Simulation summary

With r2SCAN meta-GGA, we obtain for Sc6NiRh (space group I4/mmm) a scandium 3d occupation number per atom of 1.9, a normalized first moment of the occupied Sc 3d projected density of states about EF of -1.40 eV, a nickel 3d occupation number per atom of 8.9, a normalized first moment of the occupied Ni 3d projected density of states about EF of -2.08 eV, a rhodium 4d occupation number per atom of 8.4 and a normalized first moment of the occupied Rh 4d projected density of states about EF of -2.97 eV.
Calculations on Fr₂PdF₅ (space group P4/mmm, tetragonal) with HSE06 hybrid DFT yield a theoretical direct band gap of 3.01 eV.
With r2SCAN+rVV10, we obtain for Ba4SrBr10 (space group I4/m) a closest Sr–Br contact distance of 3.22 angstrom and a closest Ba–Br contact distance of 3.30 angstrom.
Calculations on C₁₃H₁₁BF₂N₂O (space group P1̄, triclinic) with r2SCAN+rVV10 yield a mean Bader charge on carbon atoms of 0.19 e, a mean Bader charge on hydrogen atoms of 0.08 e, a mean Bader charge on boron atoms of 2.45 e, a mean Bader charge on oxygen atoms of -1.32 e, a mean Bader charge on nitrogen atoms of -1.41 e and a mean Bader charge on fluorine atoms of -0.86 e.
With r2SCAN meta-GGA, we obtain for Hf₄GePN₂ (space group P6̄m2, hexagonal) a worst-axis ρ0λ of 35.9 ×10⁻¹⁶ Ω m².
Calculations on ScIrZnGa (space group F-43m) with r2SCAN meta-GGA yield an average Bader volume of Sc of 10.1 Å³, an average Bader volume of Ir of 23.0 Å³, an average Bader volume of Zn of 12.9 Å³ and an average Bader volume of Ga of 14.3 Å³.
Calculations on calcium metaphosphate (space group C2/c, monoclinic) with r2SCAN meta-GGA yield a heat of formation of -2.71 eV per atom. Measurements on CaP2O6 (amorphous) find a formation enthalpy of -587 kcal/mol (298 K).
Calculations on Sc₂IrAu (space group P4/mmm, tetragonal) with r2SCAN meta-GGA yield a Fermi-level DOS projected onto Sc 3d orbitals (per eV per Sc atom) of 0.47, a Fermi-level DOS projected onto Ir 5d orbitals (per eV per Ir atom) of 0.23 and a Fermi-level DOS projected onto Au 5d orbitals (per eV per Au atom) of 0.11.
With r2SCAN meta-GGA, we obtain for HfTiPd₁₄ (space group P4/mmm, tetragonal) a worst-axis ρ0λ of 14.1 ×10⁻¹⁶ Ω m².
With r2SCAN+rVV10, we obtain for C₂₁H₁₅N₃O (space group P1̄, triclinic) a heat of formation of -0.02 eV per atom.
With r2SCAN meta-GGA, we obtain for YZr₅O₁₂ (space group P1, triclinic) a bulk modulus B0 of 197 GPa.
With r2SCAN+rVV10, we obtain for C₂₆H₂₂CuN₄O₁₀ (space group P1̄, triclinic) a C44 of 6.8 GPa, a C55 of 10.0 GPa, a C66 of 6.2 GPa, a C14 of 0.7 GPa, a C15 of -5.6 GPa and a C16 of -3.9 GPa.
Calculations on Ni5CoS8 (space group F-43m) with r2SCAN meta-GGA yield a net magnetic moment μ of 0.04 μB/atom.
With r2SCAN meta-GGA, we obtain for Ba₂AgAu₄Sn₃ (space group P4̄m2, tetragonal) a closest Au–Sn contact distance of 2.73 angstrom, a closest Ag–Au contact distance of 2.79 angstrom and a closest Ba–Ag contact distance of 3.66 angstrom.
Calculations on SrAgTaS₄ (space group P2₁/m, monoclinic) with r2SCAN+rVV10 yield a mean Bader charge on silver atoms of 0.46 e, a mean Bader charge on strontium atoms of 1.57 e, a mean Bader charge on tantalum atoms of 2.05 e and a mean Bader charge on sulfur atoms of -1.02 e.
Calculations on Rb₃Sn₂I₅Br₂ (space group I4/mmm, tetragonal) with r2SCAN+rVV10 yield a closest Sn–Br contact distance of 2.82 angstrom, a closest Sn–I contact distance of 3.08 angstrom, a closest Rb–Br contact distance of 3.32 angstrom and a closest Rb–I contact distance of 3.82 angstrom.
With r2SCAN meta-GGA, we obtain for LiZr₂N₃ (space group Immm, orthorhombic) a volume of 11.7 Å³/atom.
Calculations on C₄H₄CdN₁₀ (space group Pbcn, orthorhombic) with r2SCAN+rVV10 yield an energy above hull (E_hull) of 155 meV/atom, a cohesive energy Ec of 4.70 eV per atom and a density of 2.57 g/cc.
With r2SCAN meta-GGA, we obtain for Zr2BeAs (space group P21/m) a worst-axis ρ0λ of 30.7 ×10⁻¹⁶ Ω m².
With r2SCAN meta-GGA, we obtain for Sr₂Ni₃PdSb₄ (space group P4̄m2, tetragonal) a density of states at the Fermi energy of 0.56 per eV per atom.
Calculations on Y₂Rh₂Ag (space group P4/mbm, tetragonal) with r2SCAN meta-GGA yield a heat of formation of -0.66 eV per atom.
Calculations on Ag2PbP2O7 (space group P-1) with r2SCAN meta-GGA yield an energy above hull (E_hull) of 4 meV/atom, a cohesive energy Ec of 4.68 eV per atom, a density of 5.93 g/cc and a DFT+SOC formation energy of -1.716 eV per atom.
With r2SCAN+U, we obtain for BaPr₂CuO₅ (space group P4/mbm, tetragonal) a mean combined spin moment of each Cu atom and the polarization it induces of 1 μ_B.
With r2SCAN+rVV10, we obtain for PdPtCl₆ (space group C2/m, monoclinic) an energy above hull (E_hull) of 30 meV/atom, a cohesive energy Ec of 2.95 eV per atom, a density of 4.76 g/cc and a DFT+SOC formation energy of -0.656 eV per atom.
With r2SCAN+rVV10 shifted to the HSE06 gap, we obtain for C26H18Br2Cl2CuN4O6S2 (space group P-1) a refractive index at 589 nm for light polarized at 33° to a of 1.58, an index of refraction at 589 nm along a principal axis tilted 50° from b of 1.99 and a n(589 nm) at 22° from c of 2.08.
Calculations on Ca₃Au₂As (space group P3̄m1, trigonal) with r2SCAN meta-GGA yield an average Bader volume of Ca of 13.9 Å³, an average Bader volume of Au of 31.9 Å³ and an average Bader volume of As of 36.2 Å³.
Calculations on La₂Pd₆Si (space group Immm, orthorhombic) with r2SCAN meta-GGA yield a worst-axis ρ0λ of 54.5 ×10⁻¹⁶ Ω m².
Calculations on C₆H₁₅AgF₆N₃P (space group P1̄, triclinic) with r2SCAN+rVV10 yield a bulk modulus B0 of 19 GPa.
Calculations on Y₂MgRh₅B₂ (space group P4/mbm, tetragonal) with r2SCAN meta-GGA yield an EFG Vzz (B) of 0.33 ×10²¹ V/m², an EFG asymmetry (B) of 0.44, a magnitude of e²qQ/h at the B site of 0.324 MHz and a maximum boron nuclear quadrupole resonance (NQR) frequency of 0.167 MHz.
With r2SCAN meta-GGA, we obtain for Y₂PtCuGa₄ (space group Amm2, orthorhombic) a bulk modulus B0 of 107 GPa.
Calculations on MgCrN₂ (space group P6₃/mmc, hexagonal) with r2SCAN meta-GGA yield a Pugh ratio (K/G) of 1.08, a longitudinal sound velocity of 9.72 km s⁻¹, a transverse sound velocity of 6.26 km s⁻¹, an average speed of sound of 6.87 km s⁻¹, a Debye temperature (ΘD) of 996 K and an amorphous limit of the lattice thermal conductivity of 2.9 W/m·K.
Calculations on Sr₂MnPt₃As₄ (space group P4̄m2, tetragonal) with r2SCAN meta-GGA yield a density of states at the Fermi energy of 0.28 per eV per atom.